First-principles data

r2SCAN meta-GGA run on zinc-blende AlAs (F-43m), O on As's site, charge +1, O relaxed off the site finished: O–Al distance for the 3 nearest Al atoms among the neighbors of O and of its initial site = 1.93 angstrom, spring constant for stretching between oxygen and each of the 3 closest aluminum atoms adjacent to it or to its initial position = 3.5 eV/Å², O–Al distance (4th nearest Al among the neighbors of O and of its original site) = 3.63 angstrom, O–Al stretching force constant for the 4th nearest Al among the neighbors of O and of its initial site = -0.5 eV/Å²